4H-silicon carbide, sodium atom occupying a carbon lattice site (Na_C), 4H polytype, hexagonal (h) C site, charge +3, Na relaxed off the site, like an interstitial beside a vacancy, no free-carrier scattering, 1e20 defects/cm³, averaged over directions by r2SCAN + T-matrix and Boltzmann transport (remark: this method missed its lab check on dopants that give free carriers) → lattice thermal conductivity at 300 K (with only the defect's mass change) 397 W/(m K)